Calculated properties

When orthorhombic PbGe3O8 (space group Immm) is calculated with PET-OMAD-S (machine-learned potential), the shear sound speed (polycrystalline) is 3.261 km s⁻¹ and the elastic Debye temperature θ_D is 495.2 K.

We ran DFT-PBEsol on Sc3TiRu4 (space group Im-3m) and found that its shear sound speed (polycrystalline) is 3.101 km s⁻¹ and its elastic Debye temperature θ_D is 415.2 K.

We ran DFT-PBEsol on cubic cesium potassium chloride (Cs3KCl4) (space group Pm-3m) and found that its shear sound speed (polycrystalline) is 1.522 km s⁻¹ and its elastic Debye temperature θ_D is 149.1 K.

When trigonal AlSrSiH (space group P3m1) ((0001) in-plane biaxial strain of -0.75%) is calculated with DFT-PBEsol, the shear sound speed (polycrystalline) is 3.677 km s⁻¹ and the elastic Debye temperature θ_D is 459.5 K.

We ran DFT-PBEsol on tetragonal sodium magnesium zinc arsenide (Na4Mg3ZnAs4) (space group I-42m) and found that its shear sound speed (polycrystalline) is 2.571 km s⁻¹ and its elastic Debye temperature θ_D is 303.2 K.

We ran DFT-PBEsol on orthorhombic titanium molybdenum nitride (TiMoN2) (space group Imm2) ((001) in-plane biaxial strain of -1.6%) and found that its shear sound speed (polycrystalline) is 5.939 km s⁻¹ and its elastic Debye temperature θ_D is 927.8 K.

When Na4IF3 (space group Pm-3m) is calculated with DFT-PBEsol, the shear sound speed (polycrystalline) is 2.329 km s⁻¹ and the elastic Debye temperature θ_D is 284.8 K.

When cubic cadmium mercury sulfide (Cd3HgS4) (space group P-43m) is calculated with DFT-PBEsol, the shear sound speed (polycrystalline) is 1.748 km s⁻¹ and the elastic Debye temperature θ_D is 200.9 K.